Simulation summary

r2SCAN+rVV10 run on SiBCN glass (H atomic fraction 8%, model stoichiometry Si28B24N54C8H10), one Xe atom, at one cell's bottleneck, in a ring of 5 Si, 4 B, 1 C and 8 N atoms, centred 1.65 Å from the nearest atom of the undisturbed glass, closest contact Xe to H 2.00 Å, at the transition state (remark: the glass is a bond-switching model) finished: net Bader charge of the xenon atom = 0.07 e, Δr_max of the host atoms = 0.38 Å, distortion energy of the glass matrix = 0.63 eV